formula, space group, system, functional, remark, result
half-Heusler LiMgSb, #216, -, r2SCAN, -, bulk modulus B 38 GPa
Sc₂FeRu₂Rh₃B₂, #55, -, r2SCAN, -, volumetric mass density 8.65 g/cm³; energy relative to competing phases 21 meV/atom; energy of cohesion 6.10 eV per atom; total DOS at the Fermi energy 0.35 per eV per atom
LiAlSe₂, #122, -, r2SCAN, -, total magnetic moment per atom 0.00 μB per atom
BaMnF5, P212121, -, derived from the RPA on the spins' coupling (on r²SCAN+U's orbitals), -, energy gain of the best antiparallel spin arrangement over parallel alignment in the random phase approximation 0.6 meV per magnetic atom
Zr₅Sn₃B(101̄0) surface, #193, -, r²SCAN+rVV10, -, WF 4.40 eV
Zr₃Fe₈Cu, #160, -, r2SCAN, -, total magnetic moment per atom 1.28 μB per atom
LaPt₆B₂, #191, -, "r²SCAN, harmonic", -, "r2SCAN frequency of the lowest optical mode at Γ (negative values denote imaginary frequencies) 81 1/cm; max. phonon frequency at q = 0 (r2SCAN, without NAC) 610 1/cm; DFT (r2SCAN) frequency of the lowest-lying period-doubling lattice mode (imaginary taken as negative) 38 1/cm; max. imag. phonon freq. (r2SCAN, listed as negative, 0 if none) 0 1/cm; highest frequency in the r²SCAN phonon dispersion 615 1/cm; average phonon frequency (r2SCAN) 213 1/cm"
CaNi₂Zn₃, #191, -, r2SCAN, -, ΔH_f -0.31 eV per atom
NiO(OH), #8, -, r²SCAN+U+rVV10, -, bulk modulus B 115 GPa
CaTh₃N₄, #65, -, r²SCAN+rVV10, -, total magnetic moment per atom 0.00 μB per atom
ScTiAs, #129, -, r2SCAN, -, shear modulus of elasticity 69 GPa; E-modulus 171 GPa
CaZn2As2, P-3m1, -, r²SCAN+rVV10, -, ΔH_f -0.80 eV per atom
PbZrO₄(010) surface, #13, -, r2SCAN, -, specific surface energy 1.00 J/m^2
Zr4Ir, I4/m, "species: H2, start: crystal", BEEF-vdW, the crystal is unstable, negative of the reaction energy for H₂ uptake 1.60 eV per molecule
Mg2InPN4, Pmn21, -, r2SCAN, -, bulk modulus B 157 GPa
Sr3B2S6, C2/c, -, r2SCAN, -, total magnetic moment per atom 0.00 μB per atom
Dy₄NiZn, #216, -, r2SCAN, 4f moments left out, total magnetic moment per atom 0.00 μB per atom
POClF₂, #62, -, HSE06+D3, -, calculated bandgap energy 7.48 eV
SnV₆O₁₂, #148, -, r²SCAN+U, -, ΔH_f -2.37 eV per atom
NdGa₃(BO₃)₄, #155, -, HSE06, 4f levels left out, calculated bandgap energy 6.75 eV
G-phase Hf₆Co₇Al₁₆, -, -, r2SCAN, -, bulk modulus B 144 GPa
Dy₂FeCo₃, #166, -, r2SCAN, -, ΔH_f -0.13 eV per atom
SrAl2Se4, Fddd, -, r2SCAN, -, ΔH_f -1.48 eV per atom
HoTiO₃Cl, #12, -, HSE06, 4f levels left out, calculated E_g (direct) 4.81 eV